Simulation summary

layer of Zn adatoms on the (111) surface of Ni, A = 0.85 nm²
functional: rev-vdW-DF2
work function Φ at 16.5 nm⁻²: 4.75 eV
mean atoms-in-molecules (Bader) net charge per adsorbate at 16.5 per square nanometre: 0.09 e
work function Φ at 18.9 nm⁻²: 4.72 eV
mean atoms-in-molecules (Bader) net charge per adsorbate at 18.9 per square nanometre: 0.08 e

bare Cu(111) following bromine adsorption, 18.2 × 10¹⁴ cm⁻² Br added, reaction HBr(g) → Br(surface) + 1/2 H2(g), cell area 0.66 nm²
functional: RPBE//r²SCAN+rVV10
remark: r2SCAN+rVV10 missed its lab check; a rebuilt layer, which a real surface needn't reach
coverage-averaged reaction energy, 0 → this coverage: -0.03 eV

otherwise H-covered Si(001)-2×1, with one Ge atom in the nearest like top site that isn't bonded to the site, reaction Cl* + H* → HCl(g) (recombinative desorption) at neighbouring atoms of two dimers in one row (Si-Cl and Si-H), 2.36 nm² cell
functional: transition-state theory on r²SCAN+rVV10
remark: this method missed its lab check on barriers; a lower path may exist; the saddle may be that of another motion
decadic logarithm of the kinetic constant for passing over the barrier, k in s⁻¹, at 400 °C: -9.0
decadic logarithm of the kinetic constant for passing over the barrier, k in s⁻¹, at 600 °C: -3.5
decadic logarithm of the kinetic constant for passing over the barrier, k in s⁻¹, at 800 °C: -0.1
decadic logarithm of the kinetic constant for passing over the barrier, k in s⁻¹, at 1000 °C: 2.3

an N dangling bond (backed by two Si) near the interface of Si3N4 on the polar faces of GaN, 2.4 Å into the amorphous Si3N4 from interface 2, the N face, (000-1), of GaN against Si3N4, total charge 0, reaction: N• + H2 → N-H + H
functional: r²SCAN + harmonic transition-state theory
remark: one path at one site in one model; the released atom ends up bonded, not free; only H's modes are counted; no tunnelling; not checked against measurements
kH/kD for the forward reaction at 125 °C: 4.1
kH/kD for the forward reaction at 400 °C: 2.6

a-InGaZnO4 at a low density of 5.24 g/cm³, O atom (bonded to 2 Ga and 1 Zn at 1.83 to 1.96 Å), undefected host, quenched structure no. 2
functional: LAK on r²SCAN geometries
remark: such values missed their lab check; a learned potential made the glass
¹⁷O quadrupolar coupling constant C_Q: -4.20 MHz

gaseous FeBr2(CO)4, name: dibromotetracarbonyliron
functional: ωB97X-D3(BJ)
centre-to-ligand Fe–Br distance: 2.404 Å
centre-to-ligand Fe–C distance: 1.870 Å
angle Br-Fe-Br: 180 °
bromine–iron–carbon angle: 90 °
smallest C–Fe–C bond angle: 90 °
widest C–Fe–C angle: 180 °

second transition state in the aqueous cleavage of the Zn-O bond of Zn(OH)(H2O)2-OSn(OH)3 (a cluster model of an oxide of In, Ga, Zn or Sn, such as IGZO or ITO) by HCl, 3 further explicit waters, etchant at 1 mol/L, its parts already together, a path on which the metal first binds the new group; at this point: Zn-O breaks
functional: B3LYP-D4/C-PCM
interatomic distance r(Zn-O) for the bond to the departing group: 2.944 Å
modulus of the imaginary frequency ωi: 61 cm^-1

SiC (P63mc), cleavage on the (01-12) plane, 4H polytype, a cut that shares one atomic plane's atoms between the two sides, with C outermost on both sides
functional: r²SCAN+rVV10 on r²SCAN geometries
remark: not checked against measurements; may depend on the slab's thickness; this cut was chosen for its relaxed work, and a flat one may break fewer bonds
unrelaxed work of separation (both surfaces combined): 9.81 J m⁻²

gas-phase reaction WCl5 + cyclo[OSiH2OSiH2] → W(OSiH2OSiH2Cl)Cl4, second reactant: a molecular model of a siloxane ring of two Si; surface modeled: silica
functional: r²SCAN-D4//ωB97X-D3(BJ)
remark: not checked against measurements; strong spin-orbit coupling is left out
298 K activation enthalpy for the doublet channel measured from the separated-reactant asymptote: -51.3 kJ/mol

amorphous In-Ga oxide (In:Ga = 1:2), O atom (bonded to 1 In and 2 Ga; 2.44 Å from the defect) at an O vacancy holding one H (charge -1; as H on metal; the missing O was bonded to 1 In and 3 Ga; nearest metals In at 2.0 Å, Ga at 2.1 Å, Ga at 2.2 Å, Ga at 2.4 Å and Ga at 3.2 Å)
functional: HSE06 on r²SCAN geometries
remark: such values missed their lab check; a learned potential made the glass; metals trap two of the electrons, and in HSE06 such forms are almost never as stable as charge +1
¹⁷O quadrupolar coupling constant C_Q: 5.50 MHz

zirconium trialuminide (I4/mmm), D0_23 phase at stoichiometry
functional: RPBE + transition-state theory with r²SCAN vibrations
remark: the same calculation in r2SCAN missed its lab check on diffusion in compounds; may not be converged with the cell's size; a lower path may exist
activation energy for net-transport (non-tracer) diffusion of whole formula units along the c axis at 300 °C: 4.88 eV
common logarithm of the c-axis net-transport diffusivity (not the tracer value) of whole formula units in cm²/s at 100 °C: -64.7
common logarithm of the c-axis net-transport diffusivity (not the tracer value) of whole formula units in cm²/s at 300 °C: -41.7
common logarithm of the c-axis net-transport diffusivity (not the tracer value) of whole formula units in cm²/s at 400 °C: -35.3

a-HfO2 with an OH site density of 6.7 sites/nm², reaction O-[C3H9Si]* + Hf(OtBu)4 → O-Hf(OtBu)3* + [C3H9Si]OtBu (Hf(OtBu)4 = tetrakis(tert-butoxo)hafnium) at a full inhibitor layer of (dimethylamino)trimethylsilane (bound by SiMe3(NMe2) + H* → SiC3H9* + C2H7N; 2.5 per nm²), less one molecule per cell,, supercell area of 1.19 nm²
functional: rev-vdW-DF2//r²SCAN+rVV10
remark: not checked against measurements; an unconfirmed saddle; crowded by its periodic images; one patch of a glass that a learned potential made
activation barrier from the adsorbed state: 2.00 eV

gas-phase dissociative ionization e⁻ + ZnCpEt → ZnEt + Cp⁺ + 2 e⁻
functional: PBE0-D3(BJ)//ωB97X-D3(BJ)
remark: not checked against measurements
thermodynamic threshold energy at 0 K: 11.18 eV

gaseous Ni(CO)(CNMe)⁺, doublet, cation of: carbonyl(methyl isocyanide)nickel
functional: ωB97X-D3(BJ)
net Hirshfeld charge on the Ni atom: 0.39 e
sum of Hirshfeld atomic charges over the CO ligand: 0.23 e
Hirshfeld charge on the methyl isocyanide ligand: 0.38 e
Hirshfeld ρs(Ni): 0.98
Hirshfeld Nα − Nβ for the carbonyl ligand: 0.01
Hirshfeld spin population on the methyl isocyanide ligand: 0.01

HZO (Pc), V_Zr, polar orthorhombic phase, Hf and Zr in alternate (001) planes, charge -3, spin 1/2, about C1 symmetry, nucleus: Hf with 7 O at 2.01 to 2.28 Å, 2.12 Å from the atom with the most spin
functional: DD-PBE0 on HSE06 geometries
remark: this charge is never the stable one
local spin population from Voronoi analysis: -0.009 electrons

electron-impact dissociative attachment of BCl2(OH) gas forming BCl(OH) and Cl⁻
functional: B2GP-PLYP-D3(BJ)//ωB97X-D3(BJ)
remark: not checked against measurements
thermodynamic threshold energy at 0 K: 1.55 eV

clean (001) face of TiSi2 in the C54 structure, surface Si atom (bonded to 3 Si and 4 Ti, and to O of the adsorbate; level with the adsorbate-free surface's top heavy atom) beside intact adsorbed EtCOOH, adsorbed at an areal density of 0.64/nm²
functional: PBEsol ΔSCF on r²SCAN+rVV10 geometries
remark: its lab check passed, but had no case like this; the thin slab distorts; the surface is metastable, as it has a lower form; a bond of the surface opens
Fermi-referenced Si 2p3/2 XPS binding energy calibrated to a single measured peak: 99.93 eV
Si 2p3/2 BE shift from the substrate signal: 0.77 eV

H interstitial in amorphous In-Zn-O (In:Zn = 2:1)
functional: DD-PBE0
remark: a learned potential made the glass; not checked against measurements; in r2SCAN it would probably ionise first at some sites; a larger cell would probably lower r2SCAN's barrier at some sites
σ(Ea,min) over sites for a single metal-to-metal H hop, q = -1: 0.43 eV

the reaction cyclo[CCHCH2CHCHCHCHCH]* → CHCHCHCHCHCH2CHC* on Al-terminated θ-CuAl2(001)
functional: optB88-vdW//rev-vdW-DF2
remark: not checked against measurements
reaction energy at infinite separation of the adsorbed species: -0.45 eV

the aqueous cleavage of the Ge-Si bond of GeH(GeH3)(SiH3)-SiH3 (a cluster model of SiGe) by F⁻, 3 further explicit waters, etchant at 1 mol/L, direct path with no adduct
functional: PBE0-D3(BJ)/SMD//B3LYP-D4
remark: this method missed its lab check; the change with temperature is unreliable; ωB97M-V's barriers for Ge and SiGe are far above those from measured etch rates
log10(k_Eyring/s⁻¹) per bond at 80 °C with 1 mol/L etchant: -15.6

ZrO2:Gd (Pca2₁, 12.5% cation-site substitution, 3.12% of O sites vacant for charge balance), (001) film, 0% epitaxial strain, one Zr28Gd4O62 SQS supercell
functional: r²SCAN+rVV10
remark: a more distorted form of the stress-free polar phase is lower
average volume per cation: 34.94 Å3
mean anion polar displacement (fluorite reference): 0.240 Å
σ∥ (mean in-plane stress, tensile positive): 0.0 GPa

sapphire (aluminum oxide), P_Al, charge q = 0, n_def = 1×10²⁰ cm⁻³
functional: r²SCAN + T-matrix and Boltzmann transport
remark: this method missed its lab check
average phonon-defect relaxation rate 1/τ at 2 THz, mass mismatch only: 0.0016 ns⁻¹
average phonon-defect relaxation rate 1/τ at 3 THz, mass mismatch only: 0.0088 ns⁻¹
average phonon-defect relaxation rate 1/τ at 4 THz, mass mismatch only: 0.032 ns⁻¹
average phonon-defect relaxation rate 1/τ at 6 THz, mass mismatch only: 0.28 ns⁻¹
average phonon-defect relaxation rate 1/τ at 8 THz, mass mismatch only: 1.7 ns⁻¹
average phonon-defect relaxation rate 1/τ at 12 THz, mass mismatch only: 2.3 ns⁻¹

hydrogen-terminated silicon (111) with one Si-H bond per top-layer atom, etch step (*Si)GeH2F + H2O(g) → *SiH + GeH2F(OH)(g) (H2O breaking the last Ge-Si back bond), in-plane cell area of 1.15 nm²
functional: r²SCAN+rVV10
remark: its k-points omit Γ, so the gap may be too wide
bottom of the slab's unoccupied states relative to vacuum at the end of the step, with any evolved gas removed: -3.62 eV

gas-phase dissociative electron attachment e⁻ + InEt2(hmds) → InEt2⁻ + hmds, hmds: bis(trimethylsilyl)amido
functional: B2GP-PLYP-D3(BJ)//ωB97X-D3(BJ)
remark: not checked against measurements
thermodynamic threshold energy at 0 K: 2.56 eV